Calculated properties

KNa2VSe4, (100) film, about 11 Å thick (on the ordered crystal's own axes), with Te for the outermost Se / HSE / calculated minimum direct energy gap: 1.501 eV
yttrium palladium rhodium germanide Y2Pd3RhGe4 (P-4m2), neutral Pd_Ge defect (site 2 of 3), 40 atoms/cell / optB88-vdW / average DOS within approximately ±0.4 eV of the Fermi level: 0.517 states/eV per atom
hafnium zinc nitride Hf3Zn3N (Fd-3m), Sb_Hf defect, 1-in-12 replacement / GGA-PBEsol / average DOS within approximately ±0.4 eV of the Fermi level: 0.517 states/eV per atom
Mn-Au-Al compound MnAu2Al (P4/mmm) / GGA-PBEsol (remark: not the ground state) / average DOS within approximately ±0.4 eV of the Fermi level: 0.581 states/eV per atom / spin polarisation in the vicinity of the Fermi level: -38.51 % / maximum site-projected spin moment: 3.727 μB
La8As3PS4 (R-3m), Te_S defect (site 2 of 2), 1-in-8 replacement / HSE (remark: doubtful: it includes the strain energy of another functional's geometry) / ΔE_sub: 1.40 eV
Ti-Ag-Al-Fe compound Ti4Ag2Al9Fe (Cm), small pair separation / HSE / average DOS within approximately ±0.4 eV of the Fermi level: 0.341 states/eV per atom / spin polarisation in the vicinity of the Fermi level: 4.71 % / total spin magnetic moment of the cell: 4.051 μB / maximum site-projected spin moment: 3.023 μB
zinc-blende InP (F-43m), (110) surface, 6.2 Å film / HSE / calculated minimum direct energy gap: 1.724 eV [experiment: bulk InP (F-43m): band gap = 1.35 eV (300 K)]
TaMoSi (Ima2), (010) surface, 9.0 Å film / r²SCAN+SOC / average DOS within approximately ±0.2 eV of the Fermi level: 0.874 states/eV per atom
MgKSbCl6 (P312) / SCAN+rVV10 (remark: doubtful) / directionally averaged hole effective mass (harmonic mean): 9.256 mₑ
Fe-Al compound Fe3Al (I4/mmm), (100) surface, thickness t = 6.0 Å / r²SCAN (remark: doubtful: it includes the strain energy of another functional's geometry) / specific surface energy: 2.17 J/m^2
Pt-Cu-Zn compound Pt2CuZn (R-3m), (11-20) surface, thickness t = 8.3 Å / r²SCAN / specific surface energy: 1.79 J/m^2
ordered Sb2S0.5Te2.5 (Cm), freestanding sheet, 1 monolayer / GGA-PBEsol (remark: doubtful) / ionisation energy: 4.91 eV
SnGeTe3 (P-31m), freestanding sheet, 3-layer stack / LDA / cleavage energy Ecl: 0.28 J/m^2
Ti3GeO8 (P-4m2), neutral V_O defect (site 2 of 4), 48 atoms/cell / HSE (remark: doubtful) / total spin magnetic moment of the cell: 0.000 μB
Mo-Ni-Cu-Al compound Mo4NiCuAl10 (Pmmm), neutral V_Al defect (next to 8 Al and 4 Mo), 32-atom host supercell, chemical potentials taken from the elemental phases / HSE (remark: doubtful: it includes the strain energy of another functional's geometry) / energy of formation: 1.92 eV
lanthanum indium bismuth selenide LaIn2BiSe4 (P2/m) / PET-OMat-S (machine-learned potential) / compression modulus: 34 GPa
Mg-Pt-In compound MgPtIn (I4mm) / MACE-MPA-0 (machine-learned potential) (remark: without LO-TO splitting) / highest phonon wavenumber at q = 0 (without LO–TO splitting): 269 cm^-1
Ag2SrBaTe2F2 (P4mm), H_F defect, 1-in-8 replacement / r²SCAN / ΔE_sub: 5.29 eV
Ca-Ir-Ga-Sn compound CaIrGaSn (Cmc2_1), (010) surface, thickness t = 10.5 Å / r²SCAN+SOC / calculated VBM–CBM gap: 0.00 eV
AlB2-type TiB2 (P6/mmm), Ca substituting for Ti, 1 in 8 / LDA / average DOS within approximately ±0.4 eV of the Fermi level: 0.183 states/eV per atom
V-Sn compound V8Sn (I4/mmm), (101) surface, thickness t = 5.8 Å / GGA-PBEsol / average DOS within approximately ±0.2 eV of the Fermi level: 1.448 states/eV per atom
CoAs2O6 (P-31m), (11-20) surface, thickness t = 4.8 Å / r²SCAN (remark: not the ground state) / ionisation energy: 6.99 eV
CoSb2O6 (P-31m), (10-11) surface, thickness t = 9.4 Å / MACE-MPA-0 (machine-learned potential) (remark: not the ground state) / specific surface energy: 0.79 J/m^2
tantalum chromium aluminum carbide TaCrAlC, thin film exposing the (10-10) face, about 8 Å thick, orientation given in the ordered crystal's axes, with zirconium in place of the outermost aluminum / r²SCAN / net magnetic moment μ: 0.29 Bohr magnetons per atom
Rh4GaAl3 (P4/mmm) / HSE / average DOS within approximately ±0.4 eV of the Fermi level: 0.216 states/eV per atom
BaCu3S3 (R-3) / HSE12 / average DOS within approximately ±0.4 eV of the Fermi level: 0.409 states/eV per atom
K-Tl compound KTl (P6_3/mmc) / HISS / calculated ε(lowest unoccupied) − ε(highest occupied): 0.000 eV
copper zinc tin oxide Cu2ZnSnO4 (C2/m), Ga_Zn defect, 1-in-4 replacement / r²SCAN / a: 11.73 Å / length of lattice vector b: 3.170 Å / unit cell dimension c: 5.429 Å / average distance from the dopant site to its 6 nearest neighbors: 2.019 Å / lattice volume change on a per-atom basis: 0.307 %
Pb4Si4Ge3C5 (Imm2) / HSE / average DOS within approximately ±0.4 eV of the Fermi level: 0.167 states/eV per atom
vanadium phosphide V3P (I-4), neutral H_i defect, 32-atom host supercell, chemical potentials taken from the elemental phases / PET-OMat-S (machine-learned potential) / energy of formation: -0.10 eV
tantalum tungsten sulfide TaW2S6 (Cm) / HSE06+D3(BJ) / average DOS within approximately ±0.4 eV of the Fermi level: 0.201 states/eV per atom
ZnCd2MgS3Te (Pm) / PET-MAD-S 1.6 (machine-learned potential) / volume: 25.4 Å^3/atom